First-principles data

Li₃CoAs₂O₈ (P2₁/c) / r²SCAN / magnetic moment per atom 0.1 Bohr magnetons per atom
ordered Hf₀.₂₅Zr₀.₇₅ (Pmmm) / GGA-PBE / atomic volume 23 Å³ per atom
Sn2WMoS8 (Pmm2) / GGA-PBEsol / atomic volume 19 Å³ per atom
ScBa2NbO6 (Amm2) / GGA-PBE / mass per unit volume 5.773 g/cc / mean nearest-neighbour distance 2.151 Å / a-axis length 8.321 Å / b-axis lattice constant 5.916 Å / c-axis lattice parameter 5.942 Å / average of the 3 shortest interatomic distances from the Ba site 2.827 Å
TiWN₂ (P6̄m2), +2% biaxial strain in the (0001) plane / PBEsol+SOC (remark: doubtful: the average over energy may be far from the value at the Fermi level itself, and can even change the other way) / near-Fermi-level density of states (DOS, window half-width ≈ 0.2 eV) 0.503 states/eV per atom
TaZrTiS₆, 2D form / PBE+rVV10L / near-Fermi-level density of states (DOS, window half-width ≈ 0.2 eV) 0.430 states/eV per atom
Sc₂GaAlO₆ (Cm) / WC / formation enthalpy -3.1 eV/atom
ordered Hf₀.₇₅Ti₀.₂₅Se₂, 2D form / GGA-PBE / theoretical min. direct gap 0.241 eV
cesium hexabromoselenate(IV) (Cs₂SeBr₆) (Fm3̄m), +1% biaxial strain in the (001) plane / GGA-PBEsol / theoretical min. direct gap 2.050 eV
tiemannite (mercury(II) selenide) / r²SCAN / aggregate compressional wave velocity V_P 2.953 km s⁻¹ / v_t (polycrystal) 1.325 km s⁻¹ / θ_D^el 143.6 K; vs measured: Debye temperature 151 K
ordered In₂S₁.₅Se₁.₅ (R32), -3.6% biaxial strain in the (10-10) plane, other dimensions held / GGA-PBE / strain energy 29.57 meV per atom / half-trace of the in-plane stress tensor (compression negative) -5.743 GPa
CoCuAl₃ (P3m1), +2% biaxial strain in the (11-20) plane, other dimensions held / GGA-PBEsol / mean nearest-neighbour distance 2.442 Å / shortest Al–neighbor distance in the first coordination shell 2.390 Å / distance from aluminum to the furthest atom in its first coordination sphere 3.144 Å
2H-Si₀.₅Ge₀.₅ / MACE-MPA-0 (machine-learned potential) / v_t (polycrystal) 3.485 km s⁻¹ / θ_D^el 411.9 K
Al2O3 (R3m), -1.2% uniaxial strain along [0001] / GLLB-SC / average electron effective mass 0.42 m_e
Cu₂CdSnO₄ (C2/m) / r²SCAN / formation enthalpy -1.2 eV/atom
Bi₃SbSe₃Te₃, 2D form / GGA-PBE / a-axis length 4.275 Å / b-axis lattice constant 7.386 Å / mean nearest-neighbour distance 2.935 Å / vertical height h between the lowest and highest atoms 7.683 Å
ordered Hf₀.₅Zr₀.₅N (P6̄m2), +1.5% biaxial strain in the (10-10) plane / DFT-LDA (remark: doubtful) / mean Fermi speed 4.727 10⁵ m/s
In₂SbBi (P4mm), +2.4% biaxial strain in the (110) plane, other dimensions held / PBE+D3(BJ) / half-trace of the in-plane stress tensor (compression negative) 1.899 GPa
Sr₂ZrGeO₆ (Fm3̄m) / GGA-PBE / theoretical band gap 4.1 eV
ordered Hf₀.₂₅Zr₀.₇₅O₂ (P4̄m2), +1.5% biaxial strain in the (001) plane / GGA-PBEsol / strain perpendicular to the (001) plane -0.579 %
BaZrAl₆ (P4/mmm) / PET-OMat-S (machine-learned potential) / K_0 60 GPa
In₂AlSb₃ (I4̄m2), on the lattice of In2GaSb3 / r²SCAN / theoretical min. direct gap 0.738 eV
FeNiB (Amm2), +0.5% uniaxial strain along [001] / GGA-PBE / distance from iron to the furthest atom in its first coordination sphere 2.707 Å / mean ε_trans -0.145 %
AgGaOS (P3m1) / SevenNet-l3i5 (machine-learned potential) / atomic volume 17 Å³ per atom